La6As5F (space group C2/m) | r2SCAN+rVV10 | formation enthalpy: -1.99 eV atom⁻¹
InBa (space group Cmmm) | r²SCAN | L*: 79 | a* value: 1 | b* value: 4 | CIELAB chroma C*: 4
Ca2Cu7In12 (space group P-3) | r²SCAN | DOS(EF): 0.34 per eV per atom
GaPd3Mg (space group Cmcm) | r²SCAN | modulus of the gallium nuclear quadrupole coupling e²Qq/h: 4.73 MHz | highest pure quadrupole resonance frequency of gallium: 2.43 MHz